Simulation summary

Formula & Symmetry & Case & Method & Remark & Result \\
\hline
RuAl & Pm-3m & C-C pair (interstitial C), CsCl type structure, 108-site supercell, 3.64 Å apart, sharing 1 host neighbour, each C beside 2 Al and 4 Ru & r2SCAN & not checked against measurements & binding energy Eb (positive values indicate an attractive interaction) -0.142 eV \\
molybdenum (Mo) & Im3̄m & Mg_Mo-O_i pair, 108-atom host supercell & r2SCAN & not checked against measurements; the interaction reaches far, so further shells and periodic images may matter & binding energy Eb in the most energetically favorable arrangement identified (positive values indicate attraction) 1.295 eV \\
aluminum (Al) & Fm3̄m & Mn on one Al site paired with F displaced from the center of a second, vacant Al site, separated by 3.51 Å, their lattice sites by 4.88 Å, 2 host atoms adjacent to both, 3 Al around F, 108-site supercell & PBEsol on rescaled r2SCAN geometries & the same calculation in r2SCAN missed its lab check on indium's pairs in Cu and Ag; may include binding to the vacancy beside F; may not be converged with the k-mesh & binding energy Eb (positive values indicate an attractive interaction) 0.058 eV \\
ruthenium (Ru) & P6₃/mmc & Ta_Ru-O_i pair, 96-site cell, 1.91 Å separation, no common host neighbours, O with 3 Ru neighbours & r2SCAN & not checked against measurements & binding energy Eb (positive values indicate an attractive interaction) 0.406 eV \\